First-principles data

Q: What does r²SCAN+rVV10 give for the etch step (*O)3Si(CH3) + HCl(g) → (*O)2SiCl(CH3) + *OH (HCl breaking the Si-O back bond) on SiO₂ (amorphous, Si-CH₃ coverage 4.1 nm⁻²) (Si site with initial Si-O bond lengths of 1.62, 1.64 and 1.67 Å and Si-C of 1.85 Å, cleavage of the 1.62 Å bond, 1.45 nm² surface cell) (remark: one patch of a glass that a learned potential made; one site of one small amorphous model)?
A: The slab HOMO energy vs. vacuum before the reaction step is -7.25 eV and the position of the slab's lowest empty level prior to reaction, with the vacuum level set to zero is -1.11 eV.

Q: What does r²SCAN+rVV10 give for anatase TiO2 with 2 W for Ti and 1 Ti vacancy in 8 formula units (lowest arrangement found, stress-free, space group P2) (remark: not checked against measurements)?
A: The VBM O fraction is 0.98, the proportion of the conduction band edge derived from titanium states is 0.61, the proportion of the conduction band edge derived from tungsten states is 0.28 and the proportion of the conduction band edge derived from oxygen states is 0.10.

Task: estimate the rev-vdW-DF2 result for atomic I adlayer on Cu(111) (supercell area of 0.9 nm²).
Answer: average formation energy per adsorbate with respect to I2 gas, 7.8 adsorbates/nm² -1.38 eV

Task: estimate the r²SCAN with semicore states result for a Ga atom (bonded to 4 O at 1.81 to 1.90 Å) in amorphous oxide with a metal composition of In:Ga:Zn = 4:2:3 (quenched sample no. 1, free of defects) (remark: such values missed their lab check; a learned potential made the glass; the sign means little, as η is near 1).
Answer: ⁷¹Ga NMR quadrupolar coupling parameter C_Q -9.3 MHz

Q: What does DFT-r2SCAN give for a vacant Si site near the SiO₂/4H-SiC interface, SiO₂ on both polar faces (in 4H-SiC at a depth of 1.3 Å from its C-face (0001̄) interface with SiO₂ (no. 2), 4 C in the site's first shell) (remark: one site in one model; the defect moves or rebonds away from this site; the same calculation in HSE06 missed its lab check)?
A: The effective correlation energy U for defect charge q = +1 is 1.46 eV, the effective correlation energy U for defect charge q = 0 is -0.28 eV, the effective correlation energy U for defect charge q = -1 is 1.17 eV and the effective correlation energy U for defect charge q = -2 is 1.43 eV.

Q: What does rev-vdW-DF2 give for atomic Al adlayer on Ni(111) (supercell area of 0.85 nm²) (remark: not checked against measurements; at best metastable in rev-vdW-DF2; lies above a mixture of thinner and denser layers in rev-vdW-DF2)?
A: The E_f per adsorbate at 16.5 nm⁻² (average, referenced to bulk Al) is -0.57 eV.

Task: estimate the DFT-r2SCAN result for H at an interstitial site of the Σ5 (210)[001] symmetrical tilt boundary in CsCl-structured NiAl (one solute per 0.73 nm² of boundary area) (remark: not checked against measurements).
Answer: lowest segregation energy relative to an interstitial site in bulk NiAl (negative = favored) -0.69 eV

Q: What does rev-vdW-DF2 give for the reaction Mo((CH3)3CN)2(N(CH3)2)(NH2)* → Mo((CH3)3CN)2(HN(CH3)2)(NH)* on Mo/N-terminated β-Mo2N(001) (remark: this method missed its lab check)?
A: The forward activation barrier from the adsorbed reactant is 2.05 eV.

Task: estimate the RPBE//rev-vdW-DF2 result for the reaction cyclo[C(CH2CH3)(O)CHCHCHCHCH]* → PhEt* + O* on Mo(110) (PhEt: ethylbenzene) (remark: not checked against measurements).
Answer: ΔEr (each adsorbed species calculated separately) -1.85 eV

Q: What does rev-vdW-DF2 give for the reaction CH3CHC* → CH2CHC* + H* on Ru(10-11)?
A: The C-H separation at the saddle point for the dissociating bond is 1.48 angstrom, the magnitude of the imaginary frequency at the transition state in the rigid-slab approximation is 847 cm⁻¹, the q_Bader(ads) at the TS is -0.58 e and the ZPE correction to the forward barrier is -0.12 eV.

Task: estimate the ωB97M-V//r²SCAN+rVV10 result for the reaction [C4H10O3P]H* + Ru(EtCp)2 → [C4H10O3P]Ru(EtCp)* + EtCpH (Ru(EtCp)2 = bis(ethylcyclopentadienyl)ruthenium) at a full inhibitor layer of butylphosphonic acid (bound by BuPO3H2 + OH* → PC4H10O3* + H2O; 4.5 per nm²) on hydroxylated monoclinic ZrO2(-111), with 4.5 bridging OH per nm² (1.33 nm² cell) (remark: not checked against measurements; the reference layer relaxed to a lower form).
Answer: transition-state level, with the zero of energy at the separated reactants 2.32 eV, Ea from the adsorbed state 3.30 eV, ΔE, separated reactants → adsorbed products 1.33 eV and reaction energy between isolated reactants and isolated products 2.28 eV

Q: What does ωB97M-V/SMD//B3LYP-D4 with 12 explicit outer waters plus a DLPNO-CCSD(T) correction found without them give for the aqueous equilibrium [TaO(OH)4(H2O)]⁻ + C6H6O2 ⇌ [TaO(C6H4O2)(OH)2(H2O)]⁻ + 2 H2O (ligand, in any protonation state: catecholate) (remark: not checked against measurements, and ωB97M-V/SMD's mean absolute error on binding constants is 1.8 log units)?
A: The log K at 25 °C is 9.5.

Q: What does ωB97M-V//r²SCAN+rVV10 give for the reaction MoO2Cl2 → MoO2Cl* + Cl* (dissociative adsorption) on clean (100) surface of MgO (1.41 nm² supercell) (remark: not checked against measurements)?
A: The ΔE_ads before reaction (negative if bound) is -1.70 eV.

Task: estimate the vdW-DF2 result for atomic Cl adsorbed on bare IrO2(110) (coverage 0.83 per nm²) (remark: the same calculation in r2SCAN+rVV10 missed its lab check; the thin slab distorts).
Answer: Ead (negative values indicate attraction to the surface) -2.88 eV and Ead referenced to 0.5 Cl₂ -1.74 eV

Task: estimate the rev-vdW-DF2//r²SCAN+rVV10 result for the reaction Y(acac)3* + 3 H* (on O) → Y vacancy holding 3 H + Y(acac)3(g) at a top Y atom (originally bonded to 5 O) on pristine bixbyite Y₂O₃(111) surface (1.94 nm² supercell) (remark: not checked against measurements; a state may be metastable).
Answer: energy change on desorption of the etch product 4.83 eV

Q: What does DFT-r2SCAN give for the Σ65 (740)[001] symmetric tilt grain boundary in fcc Ir?
A: The distance from the center of the largest interstitial hole to the nearest nucleus is 2.29 angstrom.

Q: What does DFT-HSE06 give for charge-compensated Lu-doped tetragonal HfO₂ (P42/nmc) with Lu on 12.5% of cation sites and vacancies on 3.12% of O sites (stress-free, Hf₂₈Lu₄O₆₂ SQS supercell, one configuration) (remark: not checked against measurements; the tetragonal cell is distorted, and is tetragonal only on average)?
A: The ε∞ (mean) is 4.33.

Task: estimate the optB88-vdW//r²SCAN+rVV10 result for the reaction Ru(EtCp)2 → C14H17Ru* + H* (by C-H scission, and then H2O leaves to the gas; Ru(EtCp)2 = bis(ethylcyclopentadienyl)ruthenium) at a full inhibitor layer of ethanol (bound by EtOH + OH* → C2H5O* + H2O; 5.6 per nm²), less one molecule per cell, on Cu₂O(100) with 5.6 bridging OH per 100 Å² (model for the native oxide on copper) (surface cell area 1.43 nm²) (remark: not checked against measurements).
Answer: ΔE, separated reactants → adsorbed products 0.49 eV and reaction energy between isolated reactants and isolated products 0.93 eV

Q: What does DFT-r2SCAN give for a Zn atom (neighbours O at 1.97, 1.99 and 2.02 Å; H at 1.63 Å; nearest metal Zn at 2.77 Å; 1.63 Å from the defect) at interstitial H (charge -1; as H on metal; nearest metals Zn at 1.6 Å, Zn at 1.7 Å, In at 2.3 Å, Ga at 3.3 Å and Zn at 3.5 Å) in reduced-density amorphous InGaZnO₄ (ρ = 5.53 g cm⁻³) (remark: not checked against measurements; a learned potential made the glass; usually not the lowest form at this charge; without the cell's charged background, about 0.2 eV higher per unit of positive charge; with the core hole its sign may differ)?
A: The Zn 1s BE shift (initial state only) vs. mean Zn BE of the defect-free film is 0.38 eV and the Zn 1s BE shift (initial state only, same atom, defective minus pristine) is -0.72 eV.

Task: estimate the transition-state theory on optB88-vdW//r²SCAN+rVV10 result for trichloro(cyclopentadienyl)hafnium adsorbed on bare C54-TiSi2(001) (1.57 nm² cell, gas at 10 Pa) (remark: not checked against measurements; includes a rearrangement of the surface; the slab has a lower form).
Answer: log10 θeq of the intact molecule at 250 °C, neglecting reactions 0.0

Task: estimate the DFT-HSE06 result for the B_Si–Zn_Si complex in Si (N↑ − N↓ equivalent to 0 μB at q = -1 and 1 μB at q = -2) (remark: the pair isn't bound at some charges; such barriers missed their lab check, and real ones can be far lower).
Answer: classical activation energy for electron capture at charge -1, from the CC diagram 0.00 eV and Marcus barrier for electron capture in charge state -1 0.00 eV

Task: estimate the DFT-HSE06 result for the O_As defect in AlAs (most stable configuration of each charge state) (remark: a charge isn't stable at this strain; not checked against measurements).
Answer: ΔEf (q = 0) at a hydrostatic volume change ΔV/V0 = -1.5% -163 meV, strain-induced change in formation energy of the defect in charge state 0, most favourable orientation, (001) biaxial strain of -2% -281 meV, strain-induced change in formation energy of the defect in charge state 0, most favourable orientation, (001) biaxial strain of +2% 189 meV, formation enthalpy change of the defect in charge state 0 with uniaxial loading along [110] to -1% strain, preferred orientation -101 meV and formation enthalpy change of the defect in charge state 0 with uniaxial loading along [110] to +1% strain, preferred orientation 3 meV

Task: estimate the scalar-relativistic CCSD(T) result for an isolated pair of neutral F and Ne atoms (lowest electronic state found, classical scattering by the repulsive part of the potential, by centre-of-mass energy) (remark: not checked against measurements).
Answer: momentum-transfer cross section at 100 eV 1.62 Å², momentum-transfer cross section at 300 eV 0.863 Å², momentum-transfer cross section at 1000 eV 0.383 Å² and momentum-transfer cross section at 3000 eV 0.143 Å²

Task: estimate the DD-RSH-CAM result for the Cr_Al defect in ordered In₀.₁₂₅Al₀.₈₇₅N (No. 8) (atomically ordered alloy, substitution at the 4b Wyckoff site, 4 neighbouring N atoms, average site–N distance 1.89 Å).
Answer: shortest Cr–N bond length, q = +1 1.83 angstrom, Cr dopant offset from the lattice site at q = +1 0.03 angstrom, shortest Cr–N bond length, q = 0 1.93 angstrom, Cr dopant offset from the lattice site at q = 0 0.05 angstrom, shortest Cr–N bond length, q = -1 2.07 angstrom and Cr dopant offset from the lattice site at q = -1 0.07 angstrom